DFT results

According to vdW-DF-cx, SnPdMgLi (F-43m) has a C44 of 63.96 GPa, a Voigt-Reuss-Hill Poisson ratio ν_VRH of 0.281, a polycrystalline P-wave velocity of 4.512 km s⁻¹, a transverse elastic wave velocity in the polycrystal of 2.490 km s⁻¹ and a Debye temperature (elastic) of 320.3 K.
At the MACE-MPA-0 (machine-learned potential) level, MoWGe2Si2 (P4/mmm) shows a C44 of 136.9 GPa, a Voigt-Reuss-Hill Poisson ratio ν_VRH of 0.197, a polycrystalline P-wave velocity of 6.660 km s⁻¹, a transverse elastic wave velocity in the polycrystal of 4.091 km s⁻¹ and a Debye temperature (elastic) of 550.8 K.